DFT results

## LaMg2AuSn (I4mm)
r2SCAN results
interband ε2 at 3 eV: 11
interband ε2 at 5 eV: 7.6

## Ba-Ir-Zn compound BaIr2Zn (R-3m)
r2SCAN results
interband ε2 at 0.5 eV: 97
interband ε2 at 0.75 eV: 60
interband ε2 at 1 eV: 25
interband ε2 at 1.25 eV: 15
interband ε2 at 1.5 eV: 11
interband ε2 at 2 eV: 9.4

## Fe-Pd-Pt compound Fe2PdPt (Cmmm)
r2SCAN results
interband ε2 at 0.5 eV: 43
interband ε2 at 0.75 eV: 17
interband ε2 at 1 eV: 15
interband ε2 at 1.25 eV: 19
interband ε2 at 1.5 eV: 26
interband ε2 at 2 eV: 26

## Y4RhCu3 (Pmm2)
r2SCAN results
interband ε2 at 0.5 eV: 69
interband ε2 at 0.75 eV: 53
interband ε2 at 1 eV: 39
interband ε2 at 1.25 eV: 29
interband ε2 at 1.5 eV: 22
interband ε2 at 2 eV: 13

## BaPdSb3 (barium palladium antimonide) (Cmcm)
r²SCAN+rVV10 results
interband ε2 at 0.5 eV: 70
interband ε2 at 0.75 eV: 46
interband ε2 at 1 eV: 25
interband ε2 at 1.25 eV: 18
interband ε2 at 1.5 eV: 15
interband ε2 at 2 eV: 14

## Ba-Ag-In compound BaAg2In2 (I4/mmm)
r2SCAN results
interband ε2 at 0.5 eV: 34
interband ε2 at 0.75 eV: 26
interband ε2 at 1 eV: 35
interband ε2 at 1.25 eV: 38
interband ε2 at 1.5 eV: 25
interband ε2 at 2 eV: 9.6

## Sr-Cu-Ga-Al compound SrCuGa2Al (I-4m2)
r2SCAN results
interband ε2 at 0.5 eV: 42
interband ε2 at 0.75 eV: 28
interband ε2 at 1 eV: 16
interband ε2 at 1.25 eV: 11
interband ε2 at 1.5 eV: 9.8
interband ε2 at 2 eV: 16

## Mg4Ag2In3 (P-1)
r2SCAN results
interband ε2 at 3 eV: 6.5
interband ε2 at 5 eV: 1.5

## Y5SiTe5 (C2/m)
r²SCAN+rVV10 results
interband ε2 at 3 eV: 8.5
interband ε2 at 5 eV: 8.3

## La6BiP2Te3 (C2/m)
r²SCAN+rVV10 results
interband ε2 at 3 eV: 7.7
interband ε2 at 5 eV: 8.8

## CrB-type SrSi (Cmcm)
r2SCAN results
interband ε2 at 0.5 eV: 9.5
interband ε2 at 0.75 eV: 9.6
interband ε2 at 1 eV: 13
interband ε2 at 1.25 eV: 7.3
interband ε2 at 1.5 eV: 5.5
interband ε2 at 2 eV: 8.3

## Ta-Rh-Zn compound TaRh3Zn2 (Cmmm)
r2SCAN results
interband ε2 at 3 eV: 21
interband ε2 at 5 eV: 12

## Ta-W-Mo compound Ta4WMo (P4/mmm)
r2SCAN results
interband ε2 at 3 eV: 20
interband ε2 at 5 eV: 17

## LaPtGa4 (Cmcm)
r2SCAN results
interband ε2 at 3 eV: 13
interband ε2 at 5 eV: 7.4

## Gd-Ru-Cu compound GdRuCu (Imma)
r2SCAN results
interband ε2 at 0.5 eV: 56
interband ε2 at 0.75 eV: 52
interband ε2 at 1 eV: 32
interband ε2 at 1.25 eV: 33
interband ε2 at 1.5 eV: 34
interband ε2 at 2 eV: 26

## RbLi4Ag3F12 (Im-3)
r2SCAN results
interband ε2 at 0.5 eV: 0.00
interband ε2 at 0.75 eV: 0.00
interband ε2 at 1 eV: 0.00
interband ε2 at 1.25 eV: 0.11
interband ε2 at 1.5 eV: 0.03
interband ε2 at 2 eV: 0.38

## Sr-Pd-Sn compound SrPd2Sn2 (P2_1/m)
r2SCAN results
interband ε2 at 3 eV: 4.8
interband ε2 at 5 eV: 6.6

## Sc6GeSi2S3 (C2/m)
r2SCAN results
interband ε2 at 0.5 eV: 21
interband ε2 at 0.75 eV: 16
interband ε2 at 1 eV: 17
interband ε2 at 1.25 eV: 16
interband ε2 at 1.5 eV: 17
interband ε2 at 2 eV: 14

## In3Te (P4/mmm)
r²SCAN+rVV10 results
interband ε2 at 0.5 eV: 15
interband ε2 at 0.75 eV: 37
interband ε2 at 1 eV: 62
interband ε2 at 1.25 eV: 68
interband ε2 at 1.5 eV: 47
interband ε2 at 2 eV: 32

## Sr2Al2Ge3 (strontium aluminum germanide) (C2/m)
r2SCAN results
interband ε2 at 3 eV: 15
interband ε2 at 5 eV: 9.4

## Ba2Ag3Zn4Al (P-4m2)
r2SCAN results
interband ε2 at 3 eV: 5.7
interband ε2 at 5 eV: 3.9

## Sc-In compound Sc5In3 (P6_3/mcm)
r2SCAN results
interband ε2 at 3 eV: 7.9
interband ε2 at 5 eV: 11

## Y3RhPt2ZnSn2 (Amm2)
r2SCAN results
interband ε2 at 0.5 eV: 44
interband ε2 at 0.75 eV: 27
interband ε2 at 1 eV: 20
interband ε2 at 1.25 eV: 21
interband ε2 at 1.5 eV: 14
interband ε2 at 2 eV: 17

## ZrFe5B2 (Immm)
r2SCAN results
interband ε2 at 3 eV: 15
interband ε2 at 5 eV: 8.1

## Y2Pt6Ge (yttrium platinum germanide) (P-3m1)
r2SCAN results
interband ε2 at 3 eV: 15
interband ε2 at 5 eV: 7.6

## Y3Si2 (yttrium silicide) (P4/mbm)
r2SCAN results
interband ε2 at 0.5 eV: 25
interband ε2 at 0.75 eV: 23
interband ε2 at 1 eV: 25
interband ε2 at 1.25 eV: 21
interband ε2 at 1.5 eV: 17
interband ε2 at 2 eV: 16

## BaLaPdSe3 (barium lanthanum palladium selenide) (Cmcm)
r²SCAN+rVV10 results
interband ε2 at 0.5 eV: 15
interband ε2 at 0.75 eV: 7.4
interband ε2 at 1 eV: 1.2
interband ε2 at 1.25 eV: 1.7
interband ε2 at 1.5 eV: 2.0
interband ε2 at 2 eV: 2.1

## La-Y-Pd-Pt compound LaYPdPt (Amm2)
r2SCAN results
interband ε2 at 3 eV: 12
interband ε2 at 5 eV: 8.6

## Zr2NiC (Cmcm)
r2SCAN results
interband ε2 at 3 eV: 13
interband ε2 at 5 eV: 8.4

## Y-Ti-Al compound YTiAl4 (F-43m)
r2SCAN results
interband ε2 at 0.5 eV: 56
interband ε2 at 0.75 eV: 37
interband ε2 at 1 eV: 30
interband ε2 at 1.25 eV: 32
interband ε2 at 1.5 eV: 30
interband ε2 at 2 eV: 30

## Gd-Co-Al compound Gd2Co2Al (Immm)
r2SCAN results
interband ε2 at 0.5 eV: 54
interband ε2 at 0.75 eV: 46
interband ε2 at 1 eV: 32
interband ε2 at 1.25 eV: 27
interband ε2 at 1.5 eV: 24
interband ε2 at 2 eV: 20

## Ba-Pd-Zn-Al compound Ba2PdZnAl6 (R-3m)
r2SCAN results
interband ε2 at 0.5 eV: 39
interband ε2 at 0.75 eV: 33
interband ε2 at 1 eV: 22
interband ε2 at 1.25 eV: 28
interband ε2 at 1.5 eV: 26
interband ε2 at 2 eV: 25